First-principles data

## Mo₂GaTlO₈ in P3̄m1
DFT-r2SCAN results
effective mass of electrons in the (001) plane: 2.5 m₀
electron effective mass along c: 7.8 m₀

## Ag₂Ca₃Ge in P3̄m1
DFT-r2SCAN results
width of the hyperbolic frequency range: 0.00 eV
mean ε2 over 800–2500 nm (interband only, no Drude term): 38

## CsPbBiCl6 in P312
DFT-HSE06 results
computed E_g: 4.47 eV

## RhMn₂V₃ in P4/mmm
DFT-r2SCAN results
mean Bader charge on vanadium atoms: 0.76 e
mean Bader charge on manganese atoms: -0.53 e
mean Bader charge on rhodium atoms: -1.22 e